First-principles data

Compound  Space group  Functional  Remark  top zone-centre optical mode [1/cm]
C$_5$H$_4$I$_2$OS$_2$  C2/c, #15  HSE06+D3(BJ)  without LO-TO splitting  3212
VTaFe$_4$  F$\bar{4}$3m, #216  PBEsol  doubtful; without LO-TO splitting  373